Simulation summary

Compound	Symmetry	Case	Functional	Shortest Ru–O bond length at peak stress among bonds present in the unstrained crystal [angstrom]	d_max(Ru–O) at peak stress over pairs that are neighbors at zero strain [angstrom]
RuO2	P42/mnm	rutile-type structure, in shear on (001) along [010], other stresses relaxed	DFT (r2SCAN)	1.92	2.09